DFT results

Calculations on gaseous WCl3Br2 (name: dibromotrichlorotungsten) with ωB97X-D3(BJ) yield a Hirshfeld charge q(W) of 0.46 e, an algebraically smallest Hirshfeld charge of an individual chlorine atom of -0.16 e, a maximum Hirshfeld partial charge among the Cl atoms of -0.03 e, a partial charge per Br atom (Hirshfeld) of -0.05 e, a W Hirshfeld spin population of 0.76 and a lowest spin population on an individual chlorine atom from Hirshfeld analysis of -0.01.

Calculations on gaseous WMe5⁻ (triplet, anion of: pentamethyltungsten) with ωB97X-D3(BJ) yield a Hirshfeld charge q(W) of 0.43 e, a least positive Hirshfeld charge on one methyl ligand of -0.38 e, a most positive Hirshfeld charge of an individual coordinated methyl group of -0.23 e, a W Hirshfeld spin population of 1.68, a min. Hirshfeld spin on one Me ligand of 0.05 and a max. Hirshfeld spin population per Me ligand of 0.08.

With ωB97X-D3(BJ), we obtain for gaseous WCl2(NH2)⁻ (triplet, anion of: amidodichlorotungsten) (remark: a ground state's spin is unsure) a Hirshfeld charge q(W) of -0.12 e, a partial charge per Cl atom (Hirshfeld) of -0.34 e, a Hirshfeld charge on the NH2 ligand of -0.20 e, a W Hirshfeld spin population of 1.79, an unpaired spin population on each chlorine from Hirshfeld analysis of 0.08 and a sum of Hirshfeld atomic spin populations over the amido ligand of 0.05.

Calculations on gaseous WO2 (name: tungsten dioxide) with ωB97X-D3(BJ) yield a Hirshfeld charge q(W) of 0.62 e and a partial charge per O atom (Hirshfeld) of -0.31 e.

With ωB97X-D3(BJ), we obtain for gaseous W(CO)5(OH2)⁻ (doublet, in loosely held pieces, anion of: aquapentacarbonyltungsten) a Hirshfeld charge q(W) of -0.05 e and a W Hirshfeld spin population of 0.31.

Calculations on gaseous W(NH2)2⁺ (quartet, cation of: diamidotungsten) with ωB97X-D3(BJ) yield a Hirshfeld charge q(W) of 0.81 e, a Hirshfeld partial charge of each amido group of 0.10 e, a W Hirshfeld spin population of 2.91 and a ρ_spin(Hirshfeld) per NH₂ ligand of 0.04.

Calculations on gaseous W(NtBu)(NMe2)2 (name: (tert-butylimido)bis(dimethylamido)tungsten) with ωB97X-D3(BJ) yield a Hirshfeld charge q(W) of 0.30 e, a Hirshfeld charge on the NtBu ligand of -0.19 e and a Hirshfeld charge q(NMe2) of each dimethylamido ligand of -0.05 e.

With ωB97X-D3(BJ), we obtain for gaseous W(N2)⁺ (sextet, cation of: (dinitrogen)tungsten) a Hirshfeld charge q(W) of 0.76 e, a Hirshfeld charge on the dinitrogen ligand of 0.24 e, a W Hirshfeld spin population of 4.74 and a Hirshfeld spin population on the dinitrogen ligand of 0.26.